Simulation summary

## clean ($\bar{1}$11) face of HfO$_{2}$ in the monoclinic phase, surface Hf atom (bonded to 6 O, and to Cl of the adsorbate; 1.4 Å below the adsorbate-free surface's top heavy atom; one of 4 alike) beside reacted WCl6 (split into Cl5W (on Hf and O) and Cl (on Hf)), surface coverage 0.76 nm⁻²
PBEsol ΔSCF on r2SCAN+rVV10 geometries results
remark: its lab check passed, but had no case like this; its calibration, in a metal, may not carry over; other products may be lower; less sure for a transition metal in a compound
Hf 4f7/2 BE (vs. E$_{vac}$ of the adsorbate-free surface, one-point calibration to experiment): 21.18 eV